DFT results

titanium at the Σ5 [001](310) symmetrical tilt grain boundary in fcc copper, 1.24 at/nm² of solute; RPBE (remark: the same calculation in r2SCAN missed its lab check); segregation energy at the most favorable segregation site, referenced to the lowest-energy bulk Cu site (negative means segregation is favorable) -0.65 eV